First-principles data

formula, case, theory, remark, result
gas-phase reaction IrF4 → IrF3 + F, -, a collision-limit estimate on r2SCAN-D4//PBE0-D3(BJ), not checked against measurements, log10 of an upper bound on the high-pressure rate constant in s⁻¹ (200 °C) -28.8; log10 of an upper bound on the high-pressure rate constant in s⁻¹ (300 °C) -20.7; log10 of an upper bound on the high-pressure rate constant in s⁻¹ (400 °C) -15.0
gas-phase reaction Cu(hfac)(CO) → Cu(hfac) + CO, hfac: hexafluoroacetylacetonato, a collision-limit estimate on ωB97M-V//PBE0-D3(BJ), not checked against measurements, log10 of an upper bound on the high-pressure rate constant in s⁻¹ (200 °C) 2.4; log10 of an upper bound on the high-pressure rate constant in s⁻¹ (300 °C) 5.1; log10 of an upper bound on the high-pressure rate constant in s⁻¹ (400 °C) 6.9
gas-phase reaction Cu(NMe2) → Cu + NMe2, -, a collision-limit estimate on ωB97M-V//PBE0-D3(BJ), not checked against measurements, log10 of an upper bound on the high-pressure rate constant in s⁻¹ (200 °C) -3.8; log10 of an upper bound on the high-pressure rate constant in s⁻¹ (300 °C) -0.3; log10 of an upper bound on the high-pressure rate constant in s⁻¹ (400 °C) 2.2
the gas-phase reaction InF3(NH2Me) → InF3 + MeNH2, -, a collision-limit estimate on PBE0-D3(BJ), not checked against measurements, log10 of an upper bound on the high-pressure rate constant in s⁻¹ (200 °C) 0.9; log10 of an upper bound on the high-pressure rate constant in s⁻¹ (300 °C) 3.8; log10 of an upper bound on the high-pressure rate constant in s⁻¹ (400 °C) 5.8
gas-phase reaction RhCp(CO)(OH2) → RhCp(OH2) + CO, -, a collision-limit estimate on ωB97M(2)//PBE0-D3(BJ), not checked against measurements, log10 of an upper bound on the high-pressure rate constant in s⁻¹ (200 °C) -5.7; log10 of an upper bound on the high-pressure rate constant in s⁻¹ (300 °C) -1.4; log10 of an upper bound on the high-pressure rate constant in s⁻¹ (400 °C) 1.6
the gas-phase reaction InMe2(NCO) → InMe2 + NCO, -, a collision-limit estimate on CCSD(T)//PBE0-D3(BJ), not checked against measurements, log10 of an upper bound on the high-pressure rate constant in s⁻¹ (200 °C) -26.6; log10 of an upper bound on the high-pressure rate constant in s⁻¹ (300 °C) -18.7; log10 of an upper bound on the high-pressure rate constant in s⁻¹ (400 °C) -13.2
gas-phase reaction LaCp2I → LaCp2 + I, -, a collision-limit estimate on PBE0-D3(BJ), not checked against measurements, log10 of an upper bound on the high-pressure rate constant in s⁻¹ (200 °C) -27.4; log10 of an upper bound on the high-pressure rate constant in s⁻¹ (300 °C) -19.9; log10 of an upper bound on the high-pressure rate constant in s⁻¹ (400 °C) -14.6
the gas-phase reaction Mo(OtBu)4 → Mo(OtBu)3 + OtBu, -, a collision-limit estimate on ωB97M-V//PBE0-D3(BJ), not checked against measurements; a ground state's spin is unsure, log10 of an upper bound on the high-pressure rate constant in s⁻¹ (200 °C) -14.8; log10 of an upper bound on the high-pressure rate constant in s⁻¹ (300 °C) -8.6; log10 of an upper bound on the high-pressure rate constant in s⁻¹ (400 °C) -4.2
gas-phase reaction Hf(CH2SiMe3)Cl3 → HfCl3 + CH2SiMe3, -, a collision-limit estimate on r2SCAN-D4//PBE0-D3(BJ), not checked against measurements, log10 of an upper bound on the high-pressure rate constant in s⁻¹ (200 °C) -15.4; log10 of an upper bound on the high-pressure rate constant in s⁻¹ (300 °C) -9.2; log10 of an upper bound on the high-pressure rate constant in s⁻¹ (400 °C) -4.9
gas-phase reaction Sb(iPr)Cl2 → SbCl2 + iPr, -, a collision-limit estimate on PBE0-D3(BJ), not checked against measurements, log10 of an upper bound on the high-pressure rate constant in s⁻¹ (200 °C) -4.1; log10 of an upper bound on the high-pressure rate constant in s⁻¹ (300 °C) 0.0; log10 of an upper bound on the high-pressure rate constant in s⁻¹ (400 °C) 2.9
gas-phase reaction YCp2(OSiMe3) → YCp2 + OSiMe3, -, a collision-limit estimate on CCSD(T)//PBE0-D3(BJ), not checked against measurements; the program warned about an electronic state, log10 of an upper bound on the high-pressure rate constant in s⁻¹ (200 °C) -43.4; log10 of an upper bound on the high-pressure rate constant in s⁻¹ (300 °C) -32.4; log10 of an upper bound on the high-pressure rate constant in s⁻¹ (400 °C) -24.6
the gas-phase reaction AlMe2(NHiPr) → AlMe2 + NHiPr, -, a collision-limit estimate on ωB97M-V//PBE0-D3(BJ), not checked against measurements, log10 of an upper bound on the high-pressure rate constant in s⁻¹ (200 °C) -28.6; log10 of an upper bound on the high-pressure rate constant in s⁻¹ (300 °C) -20.1; log10 of an upper bound on the high-pressure rate constant in s⁻¹ (400 °C) -14.2
gas-phase reaction V(SiMe3)Cl3 → VCl3 + SiMe3, -, a collision-limit estimate on CCSD(T)//PBE0-D3(BJ), not checked against measurements; the program warned about an electronic state, log10 of an upper bound on the high-pressure rate constant in s⁻¹ (200 °C) -2.9; log10 of an upper bound on the high-pressure rate constant in s⁻¹ (300 °C) 0.9; log10 of an upper bound on the high-pressure rate constant in s⁻¹ (400 °C) 3.6
gas-phase reaction IrCp(CO)(py) → IrCp(py) + CO, py: pyridine, a collision-limit estimate on ωB97M-V//PBE0-D3(BJ), not checked against measurements, log10 of an upper bound on the high-pressure rate constant in s⁻¹ (200 °C) 5.8; log10 of an upper bound on the high-pressure rate constant in s⁻¹ (300 °C) 7.8; log10 of an upper bound on the high-pressure rate constant in s⁻¹ (400 °C) 9.1
gas-phase reaction CoCp(C2H4)(CO) → CoCp(C2H4) + CO, -, a collision-limit estimate on CCSD(T)//PBE0-D3(BJ), not checked against measurements; a large T1 diagnostic, log10 of an upper bound on the high-pressure rate constant in s⁻¹ (200 °C) 1.3; log10 of an upper bound on the high-pressure rate constant in s⁻¹ (300 °C) 4.3; log10 of an upper bound on the high-pressure rate constant in s⁻¹ (400 °C) 6.5
gas-phase reaction GaH2(iBu) → GaH2 + iBu, -, a collision-limit estimate on r2SCAN-D4//PBE0-D3(BJ), not checked against measurements, log10 of an upper bound on the high-pressure rate constant in s⁻¹ (200 °C) -11.5; log10 of an upper bound on the high-pressure rate constant in s⁻¹ (300 °C) -6.2; log10 of an upper bound on the high-pressure rate constant in s⁻¹ (400 °C) -2.5
gas-phase reaction SnHEt3 → SnHEt2 + Et, -, a collision-limit estimate on ωB97M(2)//PBE0-D3(BJ), not checked against measurements, log10 of an upper bound on the high-pressure rate constant in s⁻¹ (200 °C) -10.5; log10 of an upper bound on the high-pressure rate constant in s⁻¹ (300 °C) -5.1; log10 of an upper bound on the high-pressure rate constant in s⁻¹ (400 °C) -1.4
the gas-phase reaction Mo(CO)5 → Mo(CO)4 + CO, -, a collision-limit estimate on PBE0-D3(BJ), not checked against measurements, log10 of an upper bound on the high-pressure rate constant in s⁻¹ (200 °C) 0.0; log10 of an upper bound on the high-pressure rate constant in s⁻¹ (300 °C) 3.2; log10 of an upper bound on the high-pressure rate constant in s⁻¹ (400 °C) 5.4
gas-phase reaction [AlMe2(NEt2)]2 → 2 AlMe2(NEt2), -, a collision-limit estimate on r2SCAN-D4//PBE0-D3(BJ), not checked against measurements, log10 of an upper bound on the high-pressure rate constant in s⁻¹ (200 °C) -3.0; log10 of an upper bound on the high-pressure rate constant in s⁻¹ (300 °C) 1.1; log10 of an upper bound on the high-pressure rate constant in s⁻¹ (400 °C) 3.9
gas-phase reaction W(CO)5(N2) → W(CO)4(N2) + CO, -, a collision-limit estimate on ωB97M(2)//PBE0-D3(BJ), not checked against measurements, log10 of an upper bound on the high-pressure rate constant in s⁻¹ (200 °C) -2.4; log10 of an upper bound on the high-pressure rate constant in s⁻¹ (300 °C) 1.3; log10 of an upper bound on the high-pressure rate constant in s⁻¹ (400 °C) 3.8
gas-phase reaction InCl3(CO) → InCl3 + CO, -, a collision-limit estimate on ωB97M(2)//PBE0-D3(BJ), not checked against measurements, log10 of an upper bound on the high-pressure rate constant in s⁻¹ (200 °C) 12.7
gas-phase reaction [GaH2Et]2 → 2 GaH2Et, -, a collision-limit estimate on ωB97M-V//PBE0-D3(BJ), not checked against measurements, log10 of an upper bound on the high-pressure rate constant in s⁻¹ (200 °C) 8.8; log10 of an upper bound on the high-pressure rate constant in s⁻¹ (300 °C) 10.7; log10 of an upper bound on the high-pressure rate constant in s⁻¹ (400 °C) 12.1
gas-phase reaction HfI2 → HfI + I, -, a collision-limit estimate on ωB97M-V//PBE0-D3(BJ), not checked against measurements; spin-contaminated; spin-orbit coupling is treated only roughly, log10 of an upper bound on the high-pressure rate constant in s⁻¹ (200 °C) -23.5; log10 of an upper bound on the high-pressure rate constant in s⁻¹ (300 °C) -16.5; log10 of an upper bound on the high-pressure rate constant in s⁻¹ (400 °C) -11.5
gas-phase reaction YCp2(NHMe) → YCp2 + NHMe, -, a collision-limit estimate on r2SCAN-D4//PBE0-D3(BJ), not checked against measurements, log10 of an upper bound on the high-pressure rate constant in s⁻¹ (200 °C) -21.0; log10 of an upper bound on the high-pressure rate constant in s⁻¹ (300 °C) -13.9; log10 of an upper bound on the high-pressure rate constant in s⁻¹ (400 °C) -9.0